Calculated properties

Q: What does r²SCAN + T-matrix give for the As<sub>Al</sub> defect in 2H-aluminum nitride (net charge -2, off-centre As in the optimised geometry) (remark: not checked against measurements; the defect's scattering is probably a little low; a charged defect's resonance can depend on the cell's size)?
A: The ν<sub>res</sub>, lowest resonant scattering frequency of phonons, sharp or broad, from phase shifts is 2.9 THz.

Task: estimate the r²SCAN + T-matrix result for W on Ge's site in zinc-blende GeSi (space group F-43m) (ordered model, charge -2) (remark: not checked against measurements; the real, disordered material conducts heat much less well).
Answer: ν<sub>res</sub>, lowest resonant scattering frequency of phonons, sharp or broad, from phase shifts 2.4 THz

Q: What does HSE06 (partly with r²SCAN force constants) + T-matrix give for the Rh<sub>In</sub> defect in bixbyite indium oxide (In site with S<sub>6</sub> symmetry, neutral charge state) (remark: not checked against measurements)?
A: The ν<sub>res</sub>, lowest resonant scattering frequency of phonons, sharp or broad, from phase shifts is 4.7 THz.

Task: estimate the PBEsol (partly with r²SCAN force constants) + T-matrix result for the H<sub>i</sub> defect in boron nitride (space group F-43m) (charge-neutral, 1 unpaired spin) (remark: not checked against measurements; leaves out scattering by the defect's spin or reorientation; from a small supercell, whose images affect the defect strongly).
Answer: ν<sub>res</sub>, lowest resonant scattering frequency of phonons, sharp or broad, from phase shifts 13 THz

Q: What does HSE06 (partly with r²SCAN force constants) + T-matrix give for the Be<sub>In</sub> defect in indium gallium zinc oxide (space group R3m) (ordered structure, charge state -1, off-center Be) (remark: not checked against measurements; the defect's scattering is probably a little low; a charged defect's resonance can depend on the cell's size; the real, disordered material conducts heat much less well)?
A: The ν<sub>res</sub>, lowest resonant scattering frequency of phonons, sharp or broad, from phase shifts is 4.1 THz.

Task: estimate the PBEsol (partly with r²SCAN force constants) + T-matrix result for the Sn<sub>Hf</sub> defect in monoclinic hafnium oxide (space group P2<sub>1</sub>/c) (charge state -2) (remark: not checked against measurements; the defect's scattering is probably a little low; a charged defect's resonance can depend on the cell's size; the host's anharmonic force constants fit less well than usual).
Answer: ν<sub>res</sub>, lowest resonant scattering frequency of phonons, sharp or broad, from phase shifts 5.1 THz

Q: What does r²SCAN + T-matrix give for interstitial B in zinc-blende GaAs (space group F-43m) (charge -1) (remark: not checked against measurements; the defect's scattering is probably a little low; a charged defect's resonance can depend on the cell's size)?
A: The ν<sub>res</sub>, lowest resonant scattering frequency of phonons, sharp or broad, from phase shifts is 1.7 THz.

Task: estimate the r²SCAN + T-matrix result for Cr on C's site in C (space group Fd-3m) (neutral, 2 unpaired electrons) (remark: not checked against measurements; leaves out scattering by the defect's spin or reorientation).
Answer: ν<sub>res</sub>, lowest resonant scattering frequency of phonons, sharp or broad, from phase shifts 7.4 THz